| formula | space group | case | functional | E<sub>form</sub> [eV atom⁻¹] |
|---|---|---|---|---|
| monoclinic PtSn<sub>2</sub>TaSe<sub>8</sub> | Pm | 2D slab, 1-layer | rVV10 | -0.3 |
| orthorhombic SnAuPd<sub>4</sub>Cu<sub>2</sub> | Amm2 | - | DFT-PBEsol | -0.3 |